Simulation summary

Ga6Al2Se5S3 in P3m1, neutral H interstitial, 48-atom cell; r2SCAN+D3(BJ); displacement d_max of the most displaced host atom: 0.391 Å
NiAlS2 in I-42d, tetragonal, neutral Li interstitial defect, 32-atom cell; r2SCAN; displacement d_max of the most displaced host atom: 2.582 Å